| Compound | Case | Theory | Remark | Shortest oxygen–molybdenum distance, from the molecule to the surface [angstrom] | Shortest hydrogen–oxygen distance, from the molecule to the surface [angstrom] | Maximum relative elongation of the molecule's O–H bonds on adsorption [%] | net charge of the adsorbed molecule by Bader charge analysis [e] |
|---|---|---|---|---|---|---|---|
| clean (110) surface of molybdenum | H2O adsorbed on a full inhibitor layer of ethanol (bound by EtOH → C2H5O* + ½ H2; 5.9 per nm²), 1.54 nm² cell | r²SCAN+rVV10 | includes a rearrangement of the surface; the reference surface relaxed to a lower form | 2.25 | 1.36 | 12 | -0.01 |